Simulation summary

[GW (G₀W₀@r²SCAN)] BaPdS2 (#63): quasiparticle weight at valence top = 0.72, quasiparticle weight at conduction bottom = 0.74
[r²SCAN+rVV10] C13H14N2O3S (#2): mean Bader charge (C) = 0.31 e, mean Bader charge (H) = 0.16 e, mean Bader charge (O) = -1.21 e, mean Bader charge (N) = -1.31 e, mean Bader charge (S) = -0.06 e
[r²SCAN] Y6GeP2Se3 (C2/m): resistivity times mean free path along worst axis = 27.0 ×10⁻¹⁶ Ω m²
[r²SCAN] Yb2Zr4O11 (#8): calculated least direct gap = 1.08 eV, calculated band gap with spin-orbit coupling = 0.85 eV
[r²SCAN] Zr2ZnN (#166): elastic constant (C11) = 278 GPa, elastic constant (C12) = 67.4 GPa, elastic constant (C13) = 85.8 GPa, elastic constant (C33) = 202 GPa, elastic constant (C44) = 75.1 GPa, elastic constant (C14) = 47.4 GPa
[r²SCAN] La2Ir4GaAs3 (#115), 193Ir Mössbauer spectrum: mean isomer shift against Ir metal = -0.43 mm/s
[HSE] K2Fe(HPO4)(H2PO4)F2 (#4): calculated band gap = 4.2 eV
[r²SCAN] Sr2MgAl (#123): plasma frequency = 4.13 eV, rms Fermi velocity = 5.71 ×10⁵ m/s, resistivity times mean free path = 18.2 ×10⁻¹⁶ Ω m², lowest plasma frequency = 3.58 eV, highest plasma frequency = 4.39 eV, resistivity times mean free path along best axis = 15.9 ×10⁻¹⁶ Ω m²
[r²SCAN shifted to the HSE06 gap] Li2AlH5 (Cmcm): refractive index at 589 nm (along a) = 1.82, refractive index at 589 nm (along b) = 1.80, refractive index at 589 nm (along c) = 1.85
[r²SCAN] Pr2Cr3Co14 (#166): states at the Fermi level = 1.06 per eV per atom
[r²SCAN+rVV10] Tl2BaThS4 (P2/m): electron density of states mass = 2.7 m_e, effective density of conduction states at 300 K = 1.1e+20 per cm³, distance to the next conduction band = 0.26 eV, hole mass = 0.48 m_e, hole density of states mass = 0.50 m_e, effective density of valence states at 300 K = 8.9e+18 per cm³
[r²SCAN+rVV10] MgCl2·H2O (#62): bulk over shear modulus = 3.63, longitudinal sound speed = 4.24 km/s, transverse sound speed = 1.90 km/s, mean sound speed = 2.15 km/s, Debye temperature = 260 K, minimum lattice thermal conductivity = 0.74 W/(m K)